DFT results

We ran DFT (PBEsol) on a (11-20) slab of Sn3In (P-6m2, hexagonal) (t_film = 8.2 Å) and found that its surface energy is 0.49 J/m². When RhPd4 (C2/m) is calculated with PBEsol+DMFT, the largest lasting moment of a d shell in the paramagnet is 0.318 μB, the largest instantaneous moment of a d shell is 1.368 μB and the mass enhancement of the quasiparticles is 1.271. When a (10-10) slab of copper diselenide (CuSe2) (P63/mmc, hexagonal) (t_film = 9.8 Å) is calculated with DFT (PBEsol), the work function is 5.08 eV. We ran hybrid DFT (HSE06) on NbSc2LiO6 (R3, rhombohedral) and found that its calculated widest gap near the Fermi level is 5.530 eV and its calculated gap between filled and empty levels is 5.530 eV. When a (1 1 0) slab of OsLaRa2O6 (Fm-3m, cubic) (t_film = 12.2 Å) is calculated with DFT (r2SCAN) (remark: not the ground state), the net moment is 0.30 μB per atom. We ran DFT (PBEsol) on the (110) surface of Sr2SiO4 (P21/m) (7.7 Å film) and found that its calculated band gap is 2.70 eV. We ran DFT (r2SCAN) on BiZnSrF (P4/nmm, tetragonal) and found that its volume is 22.8 Å³ per atom. We ran DFT (r2SCAN) on Ba substituting for La in CaLaPdCu (Amm2) (1 in 6) and found that its lattice constant a is 4.422 Å, its lattice constant b is 4.085 Å, its lattice constant c is 11.05 Å, its mean distance from the doped site to its 7 nearest neighbours is 3.224 Å and its change in volume per atom is 1.807 %. We ran DD-r2SCANH on In_Sn (site 1 of 2) in SnCdO2 (P21/m, monoclinic) (sublattice concentration 1/8) and found that its calculated widest gap near the Fermi level is 1.199 eV, its calculated gap between filled and empty levels is 1.199 eV, its net spin moment of the cell is 1 μB and its largest spin moment on one atom is 0.075 μB. We ran BEEF-vdW on B_Be^0 (site 1 of 2) in Be2H4BNO3F2 (R3, rhombohedral) (52-atom simulation cell, with respect to the elemental phases) (remark: doubtful: it includes the strain energy of another functional's geometry) and found that its defect formation energy is 5.57 eV. When a (1 1 0) slab of Ni4CoSc5 (P4/mmm, tetragonal) (t_film = 4.4 Å) is calculated with HISS (remark: doubtful), the work function is 3.40 eV. We ran hybrid DFT (HSE06) on a (0 1 0) slab of Zn2PbCs2S4 (C2/m, monoclinic) (t_film = 8.1 Å) and found that its surface energy is 0.27 J/m².